[binary-encounter-Bethe (BEB) theory on G0W0 levels//ωB97X-D3(BJ)] gaseous SiHFCl, name: chlorofluorosilyl radical (remark: this method missed its lab check): peak electron-impact total ionization cross section (TICS) = 7.61 Å²
[binary-encounter-Bethe (BEB) theory on G0W0 levels//ωB97X-D3(BJ)] gaseous GeH2(OH), name: dihydrido(hydroxo)germanium (remark: this method missed its lab check): peak electron-impact total ionization cross section (TICS) = 6.36 Å²
[binary-encounter-Bethe (BEB) theory on G0W0 levels//ωB97X-D3(BJ)] gaseous YMe3, name: trimethylyttrium (remark: not checked against measurements): peak electron-impact total ionization cross section (TICS) = 16.4 Å², electron kinetic energy at the ionisation cross-section peak (E_peak) = 65 eV
[binary-encounter-Bethe (BEB) theory on G0W0 levels//ωB97X-D3(BJ)] gaseous MgH(OH), name: hydrido(hydroxo)magnesium (remark: this method missed its lab check): peak electron-impact total ionization cross section (TICS) = 5.50 Å²
[binary-encounter-Bethe (BEB) theory on G0W0 levels//ωB97X-D3(BJ)] gaseous AlMe2F, name: fluorodimethylaluminium (remark: this method missed its lab check): peak electron-impact total ionization cross section (TICS) = 10.1 Å²
[binary-encounter-Bethe (BEB) theory on Hartree-Fock orbitals with an ωB97M-V threshold] gaseous VH(vinyl)3, name: hydridotrivinylvanadium (remark: not checked against measurements): peak electron-impact total ionization cross section (TICS) = 18.7 Å², electron kinetic energy at the ionisation cross-section peak (E_peak) = 74 eV
[binary-encounter-Bethe (BEB) theory on G0W0 levels//ωB97X-D3(BJ)] gaseous BF3(NCMe), name: (acetonitrile)trifluoroboron (remark: this method missed its lab check): peak electron-impact total ionization cross section (TICS) = 10.8 Å²
[binary-encounter-Bethe (BEB) theory on G0W0 levels//ωB97X-D3(BJ)] gaseous SbH2(OSiMe3), name: dihydrido(trimethylsiloxo)antimony (remark: this method missed its lab check): peak electron-impact total ionization cross section (TICS) = 20.0 Å²
[binary-encounter-Bethe (BEB) theory on Hartree-Fock orbitals with an ωB97M-V threshold] gaseous AsH(iPr), name: hydrido(isopropyl)arsenic (remark: this method missed its lab check): peak electron-impact total ionization cross section (TICS) = 12.5 Å²
[binary-encounter-Bethe (BEB) theory on Hartree-Fock orbitals with an ωB97M-V threshold] gaseous MgCp(NCO), name: (cyclopentadienyl)(isocyanato)magnesium (remark: this method missed its lab check): peak electron-impact total ionization cross section (TICS) = 16.5 Å²
[binary-encounter-Bethe (BEB) theory on Hartree-Fock orbitals with an ωB97M-V threshold] gaseous AlCl2(iPr-amd), name: dichloro(N,N'-diisopropylacetamidinato)aluminium (remark: this method missed its lab check): peak electron-impact total ionization cross section (TICS) = 31.6 Å²
[binary-encounter-Bethe (BEB) theory on Hartree-Fock orbitals with an ωB97M-V threshold] gaseous BH2(CF3), name: (trifluoromethyl)borane (remark: this method missed its lab check): peak electron-impact total ionization cross section (TICS) = 6.50 Å²
[binary-encounter-Bethe (BEB) theory on Hartree-Fock orbitals with an ωB97M-V threshold] gaseous GeH2(OMe)2, name: dimethoxygermane (remark: this method missed its lab check): peak electron-impact total ionization cross section (TICS) = 12.4 Å²
[binary-encounter-Bethe (BEB) theory on Hartree-Fock orbitals with an ωB97M-V threshold] gaseous PMe2(SiMe3), name: dimethyl(trimethylsilyl)phosphine (remark: this method missed its lab check): peak electron-impact total ionization cross section (TICS) = 21.7 Å²
[binary-encounter-Bethe (BEB) theory on G0W0 levels//ωB97X-D3(BJ)] gaseous AlCl2(OH2), name: aquadichloroaluminium (remark: this method missed its lab check): peak electron-impact total ionization cross section (TICS) = 12.6 Å²
[binary-encounter-Bethe (BEB) theory on Hartree-Fock orbitals with an ωB97M-V threshold] gaseous BiBr2, name: bismuth dibromide (remark: this method missed its lab check): peak electron-impact total ionization cross section (TICS) = 12.8 Å²
[binary-encounter-Bethe (BEB) theory on Hartree-Fock orbitals with an ωB97M-V threshold] gaseous AlH2(NH3), name: amminedihydridoaluminium (remark: this method missed its lab check): peak electron-impact total ionization cross section (TICS) = 7.96 Å²
[binary-encounter-Bethe (BEB) theory on G0W0 levels//ωB97X-D3(BJ)] gaseous Rh(hfac)(CO), name: carbonyl(hexafluoroacetylacetonato)rhodium (remark: not checked against measurements): peak electron-impact total ionization cross section (TICS) = 27.4 Å², electron kinetic energy at the ionisation cross-section peak (E_peak) = 99 eV
[binary-encounter-Bethe (BEB) theory on G0W0 levels//ωB97X-D3(BJ)] gaseous PEt, name: ethylphosphorus (remark: this method missed its lab check): peak electron-impact total ionization cross section (TICS) = 10.0 Å²
[binary-encounter-Bethe (BEB) theory on Hartree-Fock orbitals with an ωB97M-V threshold] gaseous CH2ClI, name: chloroiodomethane (remark: this method missed its lab check): peak electron-impact total ionization cross section (TICS) = 11.1 Å²
[binary-encounter-Bethe (BEB) theory on G0W0 levels//ωB97X-D3(BJ)] gaseous IrI(CO)3, name: tricarbonyliodoiridium (remark: not checked against measurements): peak electron-impact total ionization cross section (TICS) = 20.5 Å², electron kinetic energy at the ionisation cross-section peak (E_peak) = 74 eV
[binary-encounter-Bethe (BEB) theory on G0W0 levels//ωB97X-D3(BJ)] gaseous SnH2(OH)2, name: dihydridodihydroxotin (remark: this method missed its lab check): peak electron-impact total ionization cross section (TICS) = 8.47 Å²
[binary-encounter-Bethe (BEB) theory on G0W0 levels//ωB97X-D3(BJ)] gaseous GeCl4(NMe3), name: tetrachloro(trimethylamine)germanium (remark: this method missed its lab check): peak electron-impact total ionization cross section (TICS) = 28.2 Å²
[binary-encounter-Bethe (BEB) theory on G0W0 levels//ωB97X-D3(BJ)] gaseous Ga(NHMe), name: (methylamido)gallium (remark: this method missed its lab check): peak electron-impact total ionization cross section (TICS) = 9.37 Å²
[binary-encounter-Bethe (BEB) theory on G0W0 levels//ωB97X-D3(BJ)] gaseous GaCl(NMe2)2, name: chlorobis(dimethylamido)gallium (remark: this method missed its lab check): peak electron-impact total ionization cross section (TICS) = 23.2 Å²
[binary-encounter-Bethe (BEB) theory on Hartree-Fock orbitals with an ωB97M-V threshold] gaseous Sn(acac)2, name: bis(acetylacetonato)tin (remark: this method missed its lab check): peak electron-impact total ionization cross section (TICS) = 31.1 Å²
[binary-encounter-Bethe (BEB) theory on Hartree-Fock orbitals with an ωB97M-V threshold] gaseous Ca(OH)2, name: dihydroxocalcium (remark: this method missed its lab check): peak electron-impact total ionization cross section (TICS) = 7.29 Å²
[binary-encounter-Bethe (BEB) theory on G0W0 levels//ωB97X-D3(BJ)] gaseous PCl2(OEt), name: dichloro(ethoxy)phosphine (remark: this method missed its lab check): peak electron-impact total ionization cross section (TICS) = 17.2 Å²
[binary-encounter-Bethe (BEB) theory on G0W0 levels//ωB97X-D3(BJ)] gaseous Ru(allyl)2(CO)2, name: bis(allyl)dicarbonylruthenium (remark: not checked against measurements): peak electron-impact total ionization cross section (TICS) = 29.0 Å², electron kinetic energy at the ionisation cross-section peak (E_peak) = 76 eV
[binary-encounter-Bethe (BEB) theory on G0W0 levels//ωB97X-D3(BJ)] gaseous Sn(OMe), name: methoxotin (remark: this method missed its lab check): peak electron-impact total ionization cross section (TICS) = 9.63 Å²
[binary-encounter-Bethe (BEB) theory on Hartree-Fock orbitals with an ωB97M-V threshold] gaseous AlCl(PH3), name: chloro(phosphine)aluminium (remark: this method missed its lab check): peak electron-impact total ionization cross section (TICS) = 11.7 Å²
[binary-encounter-Bethe (BEB) theory on G0W0 levels//ωB97X-D3(BJ)] gaseous Ir(PF3)2, name: bis(trifluorophosphine)iridium (remark: not checked against measurements): peak electron-impact total ionization cross section (TICS) = 19.1 Å², electron kinetic energy at the ionisation cross-section peak (E_peak) = 93 eV